Computed values

gaseous Co(CO)2(NO)(NMe3), name: dicarbonyl(nitrosyl)(trimethylamine)cobalt
functional: ωB97M-V//ωB97X-D3(BJ)
remark: spin-contaminated
Co(3d) character of the hole left by vertical ionisation: 49 %
N(2p) character of the hole left by vertical ionisation: 24 %
O(2p) character of the hole left by vertical ionisation: 19 %
RMS radius of the orbital vacated by vertical ionization: 1.6 angstrom